Compound, Space group, Theory, Electron effective mass [mₑ]
BaNiUS4, P-1, r2SCAN, 2.30